Calculated properties

compound, system, theory, remark, result
In-Ga-O in the amorphous phase (In:Ga at. ratio 1:2), "Ga atom (neighbours O at 1.81, 1.84, 1.86 and 1.91 Å; nearest metal Ga at 2.71 Å; 3.41 Å from the defect) at an O vacancy (charge +2; the missing O was bonded to 1 In and 2 Ga; nearest metals Ga at 2.1 Å, In at 2.1 Å, Ga at 2.2 Å, Ga at 2.6 Å and Ga at 3.4 Å)", r2SCAN ΔSCF, "not checked against measurements; a learned potential made the glass; includes a lasting rearrangement of the glass; without the cell's charged background, about 0.2 eV higher per unit of positive charge", "EB(Ga 2p) − ⟨EB(Ga 2p, defect-free film)⟩ 0.42 eV"
dissociation of adsorbed CH3CH(CH3)CH3 into adsorbed CH3CH(CH2)CH3 and H on the Al/Co-terminated CoAl(110) surface, -, RPBE//rev-vdW-DF2, -, transition-state energy referenced to the vapor-phase reactant 1.10 eV
the reaction Al(CH3O)(CH3)* → Al(CH3)* + CH3O* on Al-terminated Al3Ta(110), -, RPBE//rev-vdW-DF2, this method puts whole depositions too far uphill, "reaction energy E_rxn, non-interacting separate adsorbates 0.61 eV"
InGaZnO4 with an amorphous structure, "In atom (bonded to 5 O; 3.04 Å from the defect) at interstitial H (charge +1; as a hydroxyl; nearest metals In at 2.5 Å, Ga at 2.6 Å, Ga at 2.7 Å, Zn at 2.7 Å and In at 3.0 Å)", LAK on r2SCAN geometries, "such values missed their lab check, which had only other elements; a learned potential made the glass", C_Q (e²qQ/h) of ¹¹⁵In -226 MHz